First-principles data

At the HISS level, interstitial H near the interface of SiO2 on Si0.75Ge0.25(110) strained to Si (0.3 Å into the Si0.75Ge0.25 from interface 1, bonded to 2 Si at charge +1, bonded to 1 Si at charge -1, Fermi level at the VBM of Si0.75Ge0.25, against H2 molecules) (remark: one site in one model; not checked against measurements) shows a ΔE_f, charge state +1 of 0.51 eV and a ΔE_f, charge state -1 of 2.06 eV.

According to HISS, a defect pair of a silicon self-interstitial and an antimony substitutional in diamond cubic elemental silicon (N↑ − N↓ equivalent to 1 μB at q = 0 and 0 μB at q = -1) (remark: it has rearranged away from the named sites; such barriers missed their lab check, and real ones can be far lower) has a classical barrier for electron capture at charge state 0 (configuration-coordinate diagram) of 1.20 eV and a nonradiative electron capture barrier in the Marcus approximation, charge state 0 before capture of 0.53 eV.